With HSE06, we obtain for a substitutional Ir impurity (Ir_Ge) in diamond-cubic germanium (space group Fd-3m, no. 227) (uncharged, spin magnetic moment 1 μB) (remark: from a small supercell, whose images affect the defect strongly) a nearest-neighbor Ir–Ge distance (4 Ge atoms) of 2.38 Å and a radial force constant kr between Ir and each of its 4 nearest Ge neighbours of 10.1 eV/Å².